InGaZnO4 [P2/m], interstitial F, Ga and Zn ordered in rows, charge 0, spin 1/2, about Cs symmetry, nucleus: Ga with 5 O at 1.94 to 2.11 Å and 1 F at 2.03 Å, 4.26 Å from the atom with the most spin by DFT-HSE06 => C_Q(⁶⁹Ga) 6.16 MHz, asymmetry of the EFG tensor 0.35, spin density integrated over the atom's Voronoi cell 0.000 electrons, N_d↑ − N_d↓ in the atom's PAW sphere 0.001 electrons